DFT results

crystal & symmetry & theory & E$_{surf}$ [J m⁻²] \\
\hline
BeSnAsP (021) surface & Cc & r2SCAN+rVV10 & 1.1 \\